AgCuIn₂ [Pmm2]
functional: PET-MAD-S 1.6 (machine-learned potential)
lowest zone-centre optic mode frequency (negative when imaginary): 41.84 cm⁻¹